{"compound": "Cd3MgSSe3(010) surface", "space_group": "Cm, #8", "system": "4.2 Å slab", "method": "HSEsol", "calculated smallest direct gap [eV]": 3.293}
{"compound": "Zn3HgCd2S6", "space_group": "Pm, #6", "system": "Cl substituting for S (site 4 of 6), Cl doping level: 8.33%", "method": "OFR2", "calculated widest gap near the Fermi level [eV]": 0.912, "calculated gap between filled and empty levels [eV]": 0.000}
{"compound": "SnZnMgO4", "space_group": "Cm, #8", "method": "TPSS", "remark": "doubtful", "calculated widest gap near the Fermi level [eV]": 0.836}
{"compound": "Al3Au2RhZrHf2(010) surface", "space_group": "Amm2, #38", "system": "5.8 Å slab", "method": "r²SCAN", "mean distance to the nearest neighbour [Å]": 2.574, "distance between the film's outermost nuclei [Å]": 4.408, "shortest distance between two atoms [Å]": 2.508}
{"compound": "Mg5Pt6In", "space_group": "Immm", "method": "SevenNet-l3i5 (machine-learned potential)", "volume [Å³/atom]": 16.2}
{"compound": "Ba4SSe3", "space_group": "R-3m, #166", "system": "neutral Ba vacancy defect (next to 3 S and 3 Se), supercell of 32 atoms", "method": "DD-PBE0", "calculated gap between filled and empty levels [eV]": 0.000, "net spin moment of the cell [μB]": 2, "largest spin moment on one atom [μB]": 0.357}
{"compound": "NaKC2(010) surface", "space_group": "Pnma, #62", "system": "8.2 Å slab", "method": "LDA", "electron affinity [eV]": 1.37}
{"compound": "Fe4CoGa2", "space_group": "R-3m", "system": "(0001) surface, 11.6 Å film", "method": "PET-OMat-S (machine-learned potential)", "surface energy [J/m2]": 2.51}
{"compound": "Ta2NiF12", "space_group": "P-1, #2", "method": "HSE06", "largest spin moment on one atom [μB]": 1.811}
{"compound": "GeSSe", "space_group": "Pmm2, #25", "system": "atomically thin sheet, thickness of 3 layers", "method": "r2SCAN+D3(BJ)", "remark": "doubtful: the smearing may have much effect on the result", "ionization potential [eV]": 4.21}
{"compound": "In2BaTe4(100) surface", "space_group": "P4/nbm, #125", "system": "12.7 Å slab", "method": "HSE06", "mean distance to the nearest neighbour [Å]": 2.918, "distance between the film's outermost nuclei [Å]": 11.77, "shortest distance between two atoms [Å]": 2.784}
{"compound": "LiCsTeCl6", "space_group": "P312, #149", "system": "neutral native Cl interstitial, 27-atom cell, chemical potentials of the pure elements", "method": "HSE06", "remark": "doubtful: it includes the strain energy of another functional's geometry", "formation energy [eV]": 1.13}